DFT results

[r²SCAN ΔSCF on r²SCAN+rVV10 geometries] bare (0001)-oriented ruthenium surface, surface Ru atom (bonded to 9 Ru, and to 2 C of the adsorbate; 0.1 Å below the adsorbate-free surface's top heavy atom; one of 3 alike) beside the adsorbed product of the step C5H5* → C5H4* + H* (earlier: Cp is adsorbed alone), 0.99 nm⁻² coverage (remark: its lab check passed, but had no case like this; the product may have lower forms): core-level Ru 3d5/2 binding energy (from the Fermi level, calibrated to one measured line) = 279.79 eV, core-level Ru 3d5/2 binding-energy shift (relative to the substrate's own line) = -0.21 eV, initial-state part of the Ru 3d5/2 shift (relative to the substrate's own line) = -0.19 eV, final-state (screening) part of the Ru 3d5/2 shift (relative to the substrate's own line) = -0.02 eV
[harmonic transition-state theory on RPBE//rev-vdW-DF2] Nb(CH3)3Cl2* dissociation to Nb(CH3)2Cl2* + CH3* on NbSi2(10-12)-Si: log10 of the reaction probability per collision from the gas (300 °C) = -13.9
[DFT (r2SCAN)] silicon carbide (F-43m), interstitial Li at the (110) antiphase boundary, after in-plane rigid-body translation from the ideal configuration, in the +1 charge state (remark: not checked against measurements): segregation energy (on the lowest site in the fault, negative if bound) = 0.349 eV, segregation energy (on the lowest site near the fault, negative if bound) = -0.036 eV
[HSE06-D3(BJ)//r²SCAN+rVV10] amorphous HfO2 with 6.7 OH per nm², reaction Hf(NMe2)4 → HfC8H24N4(H)* (in which the surface's O-H bond parts, with what it took from the surface in brackets; Hf(NMe2)4 = tetrakis(dimethylamido)hafnium) at a full inhibitor layer of methanesulfonic acid (bound by MeSO3H + OH* → CH3SO3* + H2O; 4.2 per nm²), 1.19 nm² cell (remark: not checked against measurements; one patch of a glass that a learned potential made; other bonds change too): transition-state energy (relative to the separated reactants) = 0.77 eV, activation barrier (from the adsorbed state) = 1.71 eV, shift of the transition-state energy by the inhibitor (inhibited less uninhibited surface, each at its best site) = 3.24 eV
[scalar-relativistic PBE0] an isolated pair of neutral H and Ar atoms, lowest electronic state found, head-on collision, by centre-of-mass energy (remark: not checked against measurements): distance of closest approach (at 1 eV) = 1.663 Å, distance of closest approach (at 3 eV) = 1.265 Å, distance of closest approach (at 10 eV) = 0.892 Å, distance of closest approach (at 30 eV) = 0.655 Å, distance of closest approach (at 100 eV) = 0.4356 Å, distance of closest approach (at 300 eV) = 0.2563 Å
[RPBE] rock-salt tantalum carbide, Zr at the Ta position (ZrTa) (remark: not checked against measurements): isotropic principal value of the elastic dipole (positive if it expands the crystal) = 6.0 eV
[ωB97X-D3(BJ)] gaseous GaMe2(SiCl3), name: dimethyl(trichlorosilyl)gallium: Ga-C distance (center to ligand) = 1.960 Å, Ga-Si distance = 2.402 Å, C-Ga-C angle = 127 degrees, smallest C-Ga-Si angle = 116 degrees, largest C-Ga-Si angle = 117 degrees
[harmonic transition-state theory on RPBE//rev-vdW-DF2] the reaction Mo((CH3)3CN)2(N(CH3)2)2* → Mo((CH3)3CN)2(N(CH3)2)* + N(CH3)2* on Mo(110) precovered with 9.1 H per nm², 1.75 nm² cell (remark: may be too fast, as any rise to the separated fragments isn't counted): log10 of the reaction probability per collision from the gas (300 °C, if the layer doesn't block it) = -18.8
[RPBE//rev-vdW-DF2] SiH2Cl adsorbed on Si-terminated IrSi(011) (axes b < a < c) (remark: the same calculation in rev-vdW-DF2 missed its lab check): formation energy (against SiH4(g), HCl(g) and H2(g)) = -1.65 eV
[PBE0-D3(BJ)/SMD//B3LYP-D4 with no outer waters] aqueous conversion of [MoO2(C2H4NO2)(C2H5NO2)(OH)] (distorted octahedral, singlet, ligand bound by 1 amine N and 2 carboxyl O, protonated at amine N) to [MoO2(C2H4NO2)2] (octahedral, singlet, ligand bound by 2 amine N and 2 carboxyl O), balanced by liquid water; ligand, in any protonation state: glycinate (remark: not checked against measurements): standard Gibbs energy change at 25 °C = 11.4 kJ/mol
[ωB97X-D3(BJ)] transition state of the gas-phase reaction HfCpCl3 + HOSiH2OSiH2OH → Hf(OSiH2OSiH2OH)CpCl2 + HCl, singlet path; path: proton relay through the neighboring OH; second reactant: a molecular model of a pair of neighbouring silanols; surface modeled: silica: Hf-O distance (forming bond) = 2.04 Å, Hf-O Mayer bond order (forming bond) = 0.73, H-Cl distance (forming bond) = 1.48 Å, H-Cl Mayer bond order (forming bond) = 0.62, H-O distance (forming bond) = 1.00 Å, H-O Mayer bond order (forming bond) = 0.85
[DFT (PBEsol)] F at the coincidence interface of Rh(111) with β-Si3N4(0001), one solute atom per 1.56 nm², matched at 25:3 surface cells, rotated by 30°, Si3N4 strained by 2% and 2% (remark: the same calculation in r2SCAN missed its lab check; an idealized interface, with no sites tried inside the Si3N4): Rice-Wang change in the work of separation per solute atom (negative if embrittling) (solute on the Rh fracture surface) = -0.81 eV
[DFT (r2SCAN)] aluminum nitride (P63mc), Si substituting for Al at the I1 intrinsic stacking fault on (0001), charge state +1: Bader charge of Si (on the site nearest the fault plane) = 3.14 e, distance from Si to its nearest atom (on the site nearest the fault plane) = 1.777 Å, Bader charge of Si (far from the fault) = 3.15 e, distance from Si to its nearest atom (far from the fault) = 1.777 Å
[HSE06 on r²SCAN geometries] InGaZnO4 in the amorphous phase, O atom (bonded to 2 In and 1 Ga; 2.80 Å from the defect) at an O vacancy holding one H (charge -1; as H on metal; the missing O was bonded to 2 Ga and 1 Zn; nearest metals In at 2.0 Å, In at 2.1 Å, In at 2.4 Å, Ga at 2.8 Å and Ga at 3.5 Å) (remark: such values missed their lab check; a learned potential made the glass; it may ionize in a larger cell; metals trap two of the electrons, and in HSE06 such forms are almost never as stable as charge +1): quadrupole coupling C_Q of ¹⁷O = 5.96 MHz
[HSE06 ΔSCF on r²SCAN+rVV10 geometries] clean Si(100)-p(2×2) surface with asymmetric dimers, F atom (bonded to Si of the surface; one of 2 alike) of reacted octafluorocyclobutane (split into C4F6 (with no bond to the surface) and 2 × F (on Si)), 0.85 nm⁻² coverage (remark: not checked against measurements; other products may be lower): core-level F 1s binding-energy shift (relative to F bonded to C in gaseous C4F8) = -4.44 eV
[r²SCAN+rVV10] initially bare α-quartz SiO2(0001), closed by siloxane bridges, after adsorbing 1.4 HCl per nm², 1.44 nm² cell (remark: a rebuilt layer, which a real surface needn't reach): shift of the vacuum level from the unmodified surface (against the potential deep in the slab) = -0.22 eV
[rev-vdW-DF2] CHC(ad) → C2(ad) + H(ad) on Co/Si-terminated CoSi(100) precovered with 13.7 × 10¹⁴ Si atoms/cm², 1.17 nm² surface supercell: C-H distance in the transition state (breaking bond) = 1.88 Å, magnitude of the transition state's imaginary frequency (rigid slab) = 579 cm-1, net Bader charge on the adsorbate in the transition state = -2.44 e, zero-point correction to the forward barrier = -0.17 eV
[a collision-limit estimate on PBE0-D3(BJ)] gas-phase reaction Fe(cod)(CO)3 → Fe(CO)3 + cod, cod: 1,5-cyclooctadiene (remark: not checked against measurements): log10 of an upper bound on the high-pressure rate constant in s⁻¹ (200 °C) = 1.0, log10 of an upper bound on the high-pressure rate constant in s⁻¹ (300 °C) = 4.6, log10 of an upper bound on the high-pressure rate constant in s⁻¹ (400 °C) = 7.1
[PBE0-D3(BJ)//ωB97X-D3(BJ)] gas-phase dissociative ionization e⁻ + LaHEt2 → LaHEt + C2H5⁺ + 2 e⁻ (remark: not checked against measurements): thermochemical threshold energy at 0 K = 10.76 eV
[DFT (r2SCAN)] zinc-blende boron nitride, Co at an interstitial site (Co_i): distance from the Co atom to its nearest neighbour, B (charge +3) = 1.84 Å, distance from the Co atom to its nearest neighbour, B (charge +2) = 1.79 Å, distance from the Co atom to its nearest neighbour, B (charge +1) = 1.74 Å, distance from the Co atom to its nearest neighbour, N (charge 0) = 1.76 Å, distance from the Co atom to its nearest neighbour, N (charge -1) = 1.69 Å
[rev-vdW-DF2 with HSE06 band edges] B-tantala (C2/c), Cl at an interstitial site (Cl_i), chemical potentials referenced to the elemental phases (remark: a lower state may be missing; not checked against measurements): formation energy with Fermi level in mid gap = 2.90 eV, most stable charge with Fermi level in mid gap = 1 e
[HSE06 ΔSCF on r²SCAN geometries] beta-silicon nitride, defect pair of B at the Si position and O at an interstitial site (B_Si–O_i), charge -1, atom: B with 4 N at 1.57 to 1.65 Å, part of the defect (remark: such values missed their lab check, which had only other elements): core-level B 1s binding-energy shift (relative to B on Si's site at charge -1) = 0.04 eV
[one-shot HSE06 on r²SCAN+rVV10 orbitals and geometries] a free-standing (111) film of 5 cation layers cut from cubic (Fm-3m) ZrO2, with 2 H2O taken up on each face per 45 Å² cell (remark: not checked against measurements; the film left that phase as it relaxed, and what it became depends on the search; sensitive to the arrangement of H; the k-mesh can miss a band edge): ionisation energy (face with the higher vacuum level) = 7.58 eV, ionisation energy (face with the lower vacuum level) = 7.32 eV, electron affinity (face with the higher vacuum level) = 1.74 eV, electron affinity (face with the lower vacuum level) = 1.48 eV, calculated band gap (counting any surface states) = 5.84 eV
[r²SCAN+rVV10] polar orthorhombic (Pca21) ZrO2 with In on 3.12% of the cation sites and Ta on 3.12% of the cation sites, stress-free, one quasi-random Zr30InTaO64 cell, single domain, axis 1 the long one and 3 along the polarization as counted from fluorite (remark: not checked against measurements): piezoelectric constant e33 = -1.67 C/m², piezoelectric constant e31 = -1.84 C/m², piezoelectric constant e32 = -1.90 C/m², piezoelectric constant e15 = -0.27 C/m², piezoelectric constant e24 = 0.72 C/m²